Computed values

Q: What does DD-PBE0 on HSE06 geometries give for a pair made of lithium substituting for aluminum and a hydrogen interstitial defect in w-aluminum nitride (charge +1, spin 1, about Cs symmetry, nucleus: Al with 4 N at 1.87 to 1.90 Å, 1.9 Å from the atom with the most spin, mean of 4 alike) (remark: the ground state is unsure; the isotropic part lacks core polarization)?
A: The isotropic ²⁷Al hyperfine coupling a is -13.9 MHz and the axial ²⁷Al hyperfine coupling b (A∥ = a + 2b) is 0.55 MHz.

Q: What does PBEsol on HSE06 geometries give for a pair made of nitrogen substituting for oxygen and silicon substituting for aluminum in sapphire (aluminium oxide) (charge -1, spin 1/2, about C1 symmetry, nucleus: Al with 5 O at 1.87 to 2.01 Å and 1 N at 1.92 Å, 3.25 Å from the atom with the most spin) (remark: this charge is never the stable one; the isotropic part lacks core polarization)?
A: The isotropic ²⁷Al hyperfine coupling a is 27.4 MHz and the axial ²⁷Al hyperfine coupling b (A∥ = a + 2b) is 0.89 MHz.

Q: What does HSE06 give for a pair made of aluminum substituting for magnesium and titanium substituting for magnesium in cubic magnesia [Fm-3m] (charge +1, spin 1, about C2v symmetry, nucleus: Al with 6 O at 1.95 to 1.97 Å, part of the defect, 3.0 Å from the atom with the most spin) (remark: the isotropic part lacks core polarization)?
A: The isotropic ²⁷Al hyperfine coupling a is 11.1 MHz and the axial ²⁷Al hyperfine coupling b (A∥ = a + 2b) is 0.64 MHz.